Crystal; Case; Functional; Fraction of the mode's kinetic energy on one C atom 1.57 Å from the defect C (larger fraction of 2 such atoms); Proportion of the vibrational mode's kinetic energy localised on one carbon atom 1.58 Å from the defect's carbon; Fraction of the mode's kinetic energy on a C atom 1.57 Å from the defect C (smaller fraction of 2 such atoms); Fraction of the mode's kinetic energy on a nearby C atom
4H-carborundum; C-N pair (C_Si–N_C), 4H polytype, charge 0, Cs symmetry, local vibrational mode: the 2nd highest of 3, mostly of atoms other than the defect's C and N, in a phonon gap; r²SCAN; 0.25; 0.11; 0.10; 0.07